Calculated properties

When Rb_Sr in double perovskite Sr2CoNbO6 [Fm-3m] (site fraction 1/8) is calculated with PBEsol (remark: doubtful), the total spin moment per cell is 0.334 μB and the maximum atom-resolved spin moment is 0.066 μB.
We ran HSEsol on the Fe6 Ge2 Si1(10-10) surface [P-62m] (slab thickness = 22.3 Å) (remark: doubtful: it includes the strain energy of another functional's geometry) and found that its γ_surf is 1.54 J m-2.
We ran r²SCAN+D3(BJ)-ATM on S substituting for N (next to 6 Y) in YScN2 [P-3m1] (1 in 24) and found that its substitution energy E_sub is 0.63 eV.
We ran HSE06+D3 on a 2D sheet of silver tetrachloroaurate [C2/c] (1L) and found that its E_vac − E_CBM is 5.44 eV.